First-principles data

* a-InZnO (In:Zn = 1:1), Zn atom (bonded to 4 O; 3.66 Å from the defect) (the higher in shift of 2 such) at an O vacancy holding one H (charge -1; as H on metal; the missing O was bonded to 1 In and 2 Zn; nearest metals Zn at 1.7 Å, Zn at 1.9 Å, In at 2.1 Å, Zn at 3.3 Å and Zn at 3.5 Å): r²SCAN (remark: not checked against measurements; a learned potential made the glass; it may ionize in a larger cell; metals trap two of the electrons, and in HSE06 such forms are almost never as stable as charge +1; without the cell's charged background, about 0.2 eV higher per unit of positive charge; with the core hole its sign may differ) initial-state Zn 1s binding energy relative to the average for zinc in the defect-free film 0.67 eV, initial-state Zn 1s core-level shift (CLS) from the same atom's binding energy in the pristine structure 0.32 eV
* a-GaZnO (Ga:Zn = 2:1), Zn atom (bonded to 4 O; 3.15 Å from the defect) at interstitial H (charge +1; as a hydroxyl; nearest metals Ga at 2.4 Å, Ga at 2.6 Å, Zn at 2.6 Å, Ga at 2.6 Å and Zn at 3.2 Å): r²SCAN (remark: not checked against measurements; a learned potential made the glass; without the cell's charged background, about 0.2 eV higher per unit of positive charge; with the core hole its sign may differ) initial-state Zn 1s binding energy relative to the average for zinc in the defect-free film 0.00 eV, initial-state Zn 1s core-level shift (CLS) from the same atom's binding energy in the pristine structure 0.10 eV